Computed values

## individual Y atom on the (111) surface of Ni
RPBE results
shortest interatomic distance to Ni at the top of the lowest hopping barrier: 2.46 Å
h_TS of the easiest hop (zero at the clean surface's outermost atom): 2.02 Å
QTAIM (Bader) charge at the saddle point of the lowest-barrier hop: 1.33 e
magnitude of the adatom's Hirshfeld spin moment at the transition state of the lowest-barrier hop: 0.18 μ_B